Simulation summary

the gas-phase protolysis Hf(OH)3F + H2O → Hf(OH)4 + HF by PW6B95-D3(BJ)//ωB97X-D3(BJ) (remark: the same calculation in ωB97M-V missed its lab check on activation energies; the saddle lies below the separated products) -> activation enthalpy at 298 K relative to the separated reactants on the singlet surface 16.0 kJ/mol
adsorbed SiH3N(CH3)2 on Si-terminated Mo3Si(110) carrying 14.8 pre-adsorbed F per nm², surface cell area 1.35 nm² by optB88-vdW//rev-vdW-DF2 (remark: the same calculation in rev-vdW-DF2 missed its lab check on clean surfaces; the surface itself rearranges; the layer rearranges into a lower form than its reference; an adsorbed state may be short-lived; it may split as it lands; may include a further rebuilding of the surface) -> adsorption energy E_ads (negative = bound) -0.75 eV
reaction Ta((CH3)3CN)(HN(CH3)2)(N(CH3)2)2N* → Ta((CH3)3CN)(N(CH3)2)2N* + HN(CH3)2* on N-terminated ε-TaN(10-11) by RPBE//rev-vdW-DF2 -> energy barrier for the surface reaction from the adsorbed initial state 0.29 eV
non-crystalline Al2O3 layer over a non-crystalline InGaZnO4 underlayer, In atom (bonded to 4 O at 2.07 to 2.25 Å; 2.3 Å from the defect's centre; 5.9 Å into the amorphous InGaZnO4 from the other interface) at an O vacancy (charge +2; 6.4 Å into the amorphous InGaZnO4 from the interface) in a stack by r²SCAN ΔSCF on HSE06 geometries (remark: atoms' shifts narrowly missed their lab check; one small model of the interface; includes a wider rearrangement of the stack; atoms move off their sites; the defect has rebonded away from its first site) -> XPS binding-energy shift of In 3d from the same atom's defect-free value 0.87 eV
CdTe, cadmium vacancy, energetically preferred configuration in each charge state by HSE06 (remark: not checked against measurements) -> lowest eigenvalue of the elastic dipole tensor in charge state 0 (positive for lattice expansion) -4.1 eV, P2 (q = 0), elastic dipole tensor eigenvalue with P1 ≤ P2 ≤ P3 (positive for expansion) -1.1 eV, largest principal value of the elastic dipole tensor in charge state 0 (positive for lattice expansion) 0.8 eV
amorphous In-Ga oxide (In:Ga = 1:2), Ga atom (bonded to 5 O; 2.63 Å from the defect) at an O vacancy (charge 0; the missing O was bonded to 2 Ga; nearest metals Ga at 1.6 Å, Ga at 1.7 Å, Ga at 2.6 Å, In at 3.3 Å and In at 3.5 Å) by r2SCAN (remark: such values missed their lab check; a learned potential made the glass) -> NQCC C_Q for Ga-71 17.1 MHz, quadrupolar asymmetry 0.36
CCHCH2CHCCHCH2CO* on Pt(111) by rev-vdW-DF2 (remark: this method missed its lab check) -> E_form (ref. CH4(g), H2O(g), H2(g)) 7.43 eV
amorphous In-Ga-Zn-O (In:Ga:Zn = 2:3:1), O atom (bonded to 2 In and 2 Ga; 2.77 Å from the defect) at an O vacancy (charge +2; the missing O was bonded to 1 In and 2 Ga; nearest metals Ga at 2.4 Å, In at 2.5 Å, Ga at 3.4 Å, In at 3.4 Å and Ga at 3.4 Å) by HSE06 on r²SCAN geometries (remark: such values missed their lab check; a learned potential made the glass; includes a lasting rearrangement of the glass; the sign means little, as η is near 1) -> ¹⁷O NMR quadrupolar coupling parameter C_Q 2.70 MHz
surface reaction MoO2F2_ads → MoOF2_ads + O_ads on Mo(110) with 10.7 × 10¹⁴ cm⁻² of preadsorbed NH, surface cell area 1.12 nm² by rev-vdW-DF2 (remark: this method missed its lab check on clean surfaces' barriers; the barrier may be too high, as the path starts above the reactants' lowest state; the saddle has no imaginary mode on a rigid slab; the layer rearranges into a higher form than its reference, and a lower one may exist; the clean surface was searched harder than the layer; the saddle is mainly another motion than the bond's breaking) -> ΔETS relative to the clean surface (gas-phase reference for both) 1.85 eV
lone Co adatom on 3% biaxially compressed Rh(111) by transition-state theory on PBEsol (remark: not checked against measurements; only a scale, as the barrier is under 3 kT) -> jump rate per path along the easiest diffusion direction at 400 °C 2.3e+11 s⁻¹
SiH(CH3)3 adsorbed on Ru(0001) with a precoverage of 5.9 CH3 nm⁻², surface cell area 1.02 nm² by rev-vdW-DF2 (remark: an adsorbed state may be short-lived) -> maximum C-Si bond length within the adsorbate 1.88 angstrom, r(Si–H) within the adsorbate 1.56 angstrom
tetragonal rutile SnO2, gallium replacing tin, q = +1, defect density 1×10²⁰ cm⁻³, without phonon-carrier scattering, orientational average by HSE06 (partly with r²SCAN force constants) + T-matrix and Boltzmann transport (remark: the same calculation in r2SCAN missed its lab check on dopants that give free carriers; the defect's scattering is probably a little low) -> κ_lat(200 K) 45.8 W/m-K, κ_lat(400 K) 24.6 W/m-K, κ_lat(600 K) 17.0 W/m-K
planar-constrained hexagonal h-Al0.75Sc0.25N doped with Zr on 6.25% of cation sites and charge-balanced by 2.08% cation vacancies, in-plane lattice fixed to that of wurtzite (0001) at -2% biaxial strain, one Al32Sc12Zr3N48 special quasirandom structure by r²SCAN+rVV10 -> average effective coordination number of N 3.2, average bond distance of N to its bonded neighbors 1.863 angstrom
amorphous oxide of Ga and Zn in the atomic ratio 1:1, O atom (bonded to 1 Ga and 2 Zn; 3.73 Å from the defect) at an O vacancy (charge 0; the missing O was bonded to 1 Ga and 3 Zn; nearest metals Zn at 1.5 Å, Zn at 1.6 Å, Zn at 1.9 Å, Ga at 1.9 Å and Zn at 3.7 Å) by HSE06 on r²SCAN geometries (remark: such values missed their lab check; a learned potential made the glass) -> ¹⁷O NMR quadrupolar coupling parameter C_Q 6.05 MHz
alpha-Al2O3 (R-3c), interstitial Fe, in its lowest form at each charge by HSE06 (remark: the supercell may bias an open shell's anisotropy; not checked against measurements) -> biaxial strain coefficient of the formation energy ((001) plane, tensile strain positive) in charge state +3, Fermi energy at the valence-band maximum 85 meV/%, dE_f/dε (uniaxial stress ∥ [100], tensile ε > 0, q = +3, EF = E_VBM) 30 meV/%
InAlP2 (P-4m2) with Mg on 3.12% of the In sites (3.4×10²⁰ cm⁻³), ordered alloy, periodic array of neutral dopants, at the undoped r2SCAN lattice, no spin-orbit coupling by TASK on r²SCAN geometries (remark: not checked against measurements) -> M_rms·V_cell for dopant scattering of holes (q = 0.48 Å⁻¹, states 0.17 eV from Ev) 89 eV Å³